DFT results

Within RPBE, W→Ni substitution (W in place of Ni) at the Σ3 (112)[1-10] symmetric tilt GB in CsCl-structure NiAl (one solute atom per 0.80 nm²) (remark: not checked against measurements) is found to have a minimum segregation energy over all sites, relative to a substitutional site in bulk NiAl (negative if bound) of -0.52 eV.